Calculated properties

We ran HSE06@PBE on In<sub>4</sub>Ga<sub>4</sub>P<sub>5</sub>As<sub>3</sub> [No. 1] and found that its calculated band-gap energy is 0.97 eV.
When B2 PtMn (external pressure of 10 GPa) is calculated with GGA-PBEsol, the net spin moment is 2.19 μB per atom.
We ran MACE-MPA-0 (machine-learned potential) on wurtzite GaAs and found that its lowest optical-branch frequency at the BZ center (negative for an imaginary mode) is 64.31 1/cm.
We ran PBE0@PBE on InAl<sub>2</sub>N<sub>3</sub> [No. 36] (+2% biaxial strain in (001), no Poisson relaxation) and found that its calculated band-gap energy is 3.80 eV.